Calculated properties

Within r²SCAN+rVV10, monoclinic CsNaZnS₂ (cesium sodium zinc sulfide) (C2/c) (remark: elastically unstable) is found to have an elastic constant (C11) of 41.9 GPa, an elastic constant (C12) of 31.5 GPa, an elastic constant (C13) of 22.5 GPa, an elastic constant (C22) of 52.2 GPa, an elastic constant (C23) of 20.1 GPa and an elastic constant (C33) of 64.0 GPa.